Simulation summary

Q: What does PBE0-D3(BJ)/SMD//B3LYP-D4 with no outer waters give for the aqueous conversion of [Hg(C3H3O4)(H2O)4]⁺ (distorted trigonal bipyramidal, singlet, ligand bound by 1 carboxyl O, protonated at carboxyl O) to [Hg(C3H3O4)(H2O)5]⁺ (octahedral, singlet, ligand bound by 1 carboxyl O, protonated at carboxyl O) (balanced by liquid water; ligand, in any protonation state: malonate) (remark: not checked against measurements)?
A: The standard Gibbs energy change at 25 °C is 5.8 kJ/mol.

Task: estimate the ωB97M-V/SMD//B3LYP-D4 with no outer waters result for the aqueous conversion of [Ce(NCS)(H2O)7]²⁺ (dodecahedral, doublet, ligand bound by 1 N) to [Ce(NCS)(H2O)6]²⁺ (capped trigonal prismatic, doublet, ligand bound by 1 N) (balanced by liquid water; ligand, in any protonation state: thiocyanate) (remark: not checked against measurements).
Answer: standard Gibbs energy change at 25 °C 11.3 kJ/mol

Task: estimate the PBE0-D3(BJ)/SMD//B3LYP-D4 with no outer waters result for the aqueous conversion of [PbBr(H2O)4]⁺ (roughly square pyramidal, singlet) to [PbBr(H2O)3]⁺ (seesaw, singlet) (stoichiometry completed with H₂O(l)) (remark: not checked against measurements).
Answer: standard Gibbs energy change at 25 °C -8.5 kJ/mol

Task: estimate the ωB97M-V/SMD//B3LYP-D4 with no outer waters result for the aqueous conversion of [Bi(SO4)(OH)(H2O)5] (distorted pentagonal bipyramidal, singlet, ligand bound by 1 sulfuryl O) to [Bi(SO4)(OH)(H2O)3] (octahedral, singlet, ligand bound by 2 sulfuryl O) (balanced by liquid water; ligand, in any protonation state: sulfate) (remark: not checked against measurements).
Answer: standard Gibbs energy change at 25 °C -9.0 kJ/mol

Task: estimate the PBE0-D3(BJ)/SMD//B3LYP-D4 with no outer waters result for the aqueous conversion of [Hf(C2H3O2)2(H2O)4]²⁺ (dodecahedral, singlet, ligand bound by 4 carboxyl O) to [Hf(C2H3O2)(C2H4O2)(OH)(H2O)5]²⁺ (square antiprismatic, singlet, ligand bound by 2 carboxyl O, protonated at carboxyl O) (balanced by liquid water; ligand, in any protonation state: acetate) (remark: not checked against measurements).
Answer: standard Gibbs energy change at 25 °C 22.3 kJ/mol

Task: estimate the ωB97M-V/SMD//B3LYP-D4 with no outer waters result for the aqueous conversion of [Ce(C3H2O4)3(H2O)2]³⁻ (distorted square antiprismatic, doublet, ligand bound by 6 carboxyl O) to [Ce(C3H2O4)3]³⁻ (octahedral, doublet, ligand bound by 6 carboxyl O) (balanced by liquid water; ligand, in any protonation state: malonate) (remark: not checked against measurements).
Answer: standard Gibbs energy change at 25 °C 2.5 kJ/mol

Task: estimate the LC-ωPBE-D3(BJ)/SMD//B3LYP-D4 with no outer waters result for the aqueous conversion of [RuO3(C2H5NO2)(H2O)] (trigonal bipyramidal, triplet, ligand bound by 1 amine N, protonated at carboxyl O) to [RuO2(C2H4NO2)(OH)(H2O)] (octahedral, singlet, ligand bound by 1 amine N and 1 carboxyl O) (balanced by liquid water; ligand, in any protonation state: glycinate) (remark: not checked against measurements).
Answer: standard Gibbs energy change at 25 °C 28.0 kJ/mol

Task: estimate the ωB97M-V/SMD//B3LYP-D4 with 12 explicit outer waters and a learned potential's vibrations result for the aqueous conversion of [Cr(C2H8NO)(OH)(H2O)4]³⁺ (octahedral, quartet, ligand bound by 1 alcohol OH, protonated at amine N and coordinated alcohol O) to [Cr(C2H7NO)(H2O)5]³⁺ (octahedral, quartet, ligand bound by 1 alcohol O, protonated at amine N) (balanced by liquid water; ligand, in any protonation state: ethanolamine) (remark: not checked against measurements; unsure by about 10 kJ/mol).
Answer: standard Gibbs energy change at 25 °C 4.0 kJ/mol

Q: What does r2SCAN-D4/SMD//B3LYP-D4 with no outer waters give for the aqueous conversion of [Cd(C6H5O7)(OH)(H2O)]²⁻ (roughly trigonal bipyramidal, singlet, ligand bound by 1 alcohol OH and 2 carboxyl O, protonated at coordinated alcohol O) to [Cd(C6H5O7)(OH)(H2O)2]²⁻ (trigonal bipyramidal, singlet, ligand bound by 1 alcohol OH and 1 carboxyl O, protonated at coordinated alcohol O) (balanced by liquid water; ligand, in any protonation state: citrate) (remark: not checked against measurements)?
A: The standard Gibbs energy change at 25 °C is 15.5 kJ/mol.

Q: What does PBE0-D3(BJ)/SMD//B3LYP-D4 with no outer waters give for the aqueous conversion of [CuI2(H2O)3] (square pyramidal, doublet) to [CuI2(H2O)2] (square planar, doublet) (stoichiometry completed with H₂O(l)) (remark: not checked against measurements)?
A: The standard Gibbs energy change at 25 °C is -0.3 kJ/mol.

Task: estimate the r2SCAN-D4/SMD//B3LYP-D4 with no outer waters result for the aqueous conversion of [VO(C6H5O7)(OH)(H2O)]⁻ (distorted octahedral, singlet, ligand bound by 1 alcohol O and 2 carboxyl O, protonated at carboxyl O) to [VO2(C6H6O7)(H2O)]⁻ (trigonal bipyramidal, singlet, ligand bound by 1 alcohol O and 1 carboxyl O, protonated at carboxyl O ×2) (balanced by liquid water; ligand, in any protonation state: citrate) (remark: not checked against measurements).
Answer: standard Gibbs energy change at 25 °C 7.4 kJ/mol

Q: What does ωB97M-V/SMD//B3LYP-D4 with no outer waters give for the aqueous conversion of [Mg(NO3)(OH)(H2O)4] (octahedral, singlet, ligand bound by 1 O) to [Mg(NO3)(OH)(H2O)3] (trigonal bipyramidal, singlet, ligand bound by 1 O) (balanced by liquid water; ligand, in any protonation state: nitrate) (remark: not checked against measurements)?
A: The standard Gibbs energy change at 25 °C is 11.3 kJ/mol.